[Stillinger-Weber (force field)] Cd2HgS2Te in P3m1: lowest zone-center optical phonon frequency (negative if imaginary) = 52.50 cm^-1
[PET-MAD-S 1.6 (machine-learned potential)] TaRuN in P4/nmm: lowest zone-center optical phonon frequency (negative if imaginary) = 88.08 cm^-1
[MACE-MPA-0 (machine-learned potential)] ordered PbZr0.5Ti0.5O3 in Amm2: lowest zone-center optical phonon frequency (negative if imaginary) = 36.83 cm^-1
[EAM (force field)] FePtNi2 in Pmmm: lowest zone-center optical phonon frequency (negative if imaginary) = 71.43 cm^-1
[PBE] Na3Ag2Cl5 in R-3m: lowest zone-center optical phonon frequency (negative if imaginary) = 24.78 cm^-1
[MACE-MPA-0 (machine-learned potential)] CoNiAl5 in Cm: lowest zone-center optical phonon frequency (negative if imaginary) = 97.10 cm^-1
[PET-MAD-S 1.6 (machine-learned potential)] ordered Hf0.5Ti0.5Si2 in Amm2: lowest zone-center optical phonon frequency (negative if imaginary) = 149.2 cm^-1
[PBEsol] CoCu in P-6m2: lowest zone-center optical phonon frequency (negative if imaginary) = 126.2 cm^-1
[PBEsol] ScCu3In2O6 in C2/m: lowest zone-center optical phonon frequency (negative if imaginary) = 53.97 cm^-1
[PBEsol] ScVAl2 in Pmmm: lowest zone-center optical phonon frequency (negative if imaginary) = 151.8 cm^-1
[SevenNet-0+D3(BJ) (machine-learned potential)] HfSnS2Se2 in Pm: lowest zone-center optical phonon frequency (negative if imaginary) = 59.16 cm^-1
[PBEsol] ordered BiSbSe1.5Te1.5 in C2/m: lowest zone-center optical phonon frequency (negative if imaginary) = 32.27 cm^-1
[MACE-MPA-0 (machine-learned potential)] TaW2CN2 in Amm2: lowest zone-center optical phonon frequency (negative if imaginary) = 107.5 cm^-1
[PBEsol] AgCuIn4 in Cmme: lowest zone-center optical phonon frequency (negative if imaginary) = 41.60 cm^-1
[PET-OMat-S (machine-learned potential)] YPtCd in I4mm: lowest zone-center optical phonon frequency (negative if imaginary) = 80.56 cm^-1
[SevenNet-l3i5 (machine-learned potential)] IrCoSi2 in P21: lowest zone-center optical phonon frequency (negative if imaginary) = 62.58 cm^-1
[PET-OMAD-S+D3(BJ) (machine-learned potential)] Zn2PBr in R3m: lowest zone-center optical phonon frequency (negative if imaginary) = 43.38 cm^-1
[MACE-MPA-0 (machine-learned potential)] LaLuO3 in P2_1/m: lowest zone-center optical phonon frequency (negative if imaginary) = 72.74 cm^-1
[PET-OMat-S+D3(BJ) (machine-learned potential)] BiSb3Se3Te3 in Pm: lowest zone-center optical phonon frequency (negative if imaginary) = 43.67 cm^-1
[PBEsol] PtBi2 in I4/mmm: lowest zone-center optical phonon frequency (negative if imaginary) = 37.48 cm^-1
[MACE-MPA-0+D3(BJ) (machine-learned potential)] ScInO3 in R-3: lowest zone-center optical phonon frequency (negative if imaginary) = 137.3 cm^-1
[EAM (force field)] CoPtCu5 in Cm: lowest zone-center optical phonon frequency (negative if imaginary) = 73.37 cm^-1
[PET-OMat-S (machine-learned potential)] Hg2ZnTe3 in Imm2: lowest zone-center optical phonon frequency (negative if imaginary) = 24.82 cm^-1
[MACE-MPA-0+D3(BJ) (machine-learned potential)] MoSeTe in P6_3mc: lowest zone-center optical phonon frequency (negative if imaginary) = 21.10 cm^-1
[PBE] Ni2Al5 in R-3m: lowest zone-center optical phonon frequency (negative if imaginary) = 67.00 cm^-1
[MACE-MPA-0+D3(BJ) (machine-learned potential)] NbOBrI in C2: lowest zone-center optical phonon frequency (negative if imaginary) = 52.20 cm^-1
[SevenNet-0+D3(BJ) (machine-learned potential)] LuTlAsCl in R3m: lowest zone-center optical phonon frequency (negative if imaginary) = 45.63 cm^-1
[PET-OMat-S (machine-learned potential)] ordered Mg0.2Zn0.8Se0.2Te0.8 in Imm2: lowest zone-center optical phonon frequency (negative if imaginary) = 37.25 cm^-1
[EAM (force field)] Pt2AgCu4Al3 in Cm (remark: doubtful: it relaxed to a cell whose proportions differ from the given one's by over 8%): lowest zone-center optical phonon frequency (negative if imaginary) = -36.71 cm^-1
[PET-OMAD-S+D3(BJ) (machine-learned potential)] ordered In0.5Ga0.5Se0.5Te0.5 in R3m: lowest zone-center optical phonon frequency (negative if imaginary) = 12.89 cm^-1
[PBE+D3] Al2PbGeI2 in P3m1: lowest zone-center optical phonon frequency (negative if imaginary) = 38.25 cm^-1
[PET-OMat-S (machine-learned potential)] ScVGe2 in Pmn2_1: lowest zone-center optical phonon frequency (negative if imaginary) = 107.5 cm^-1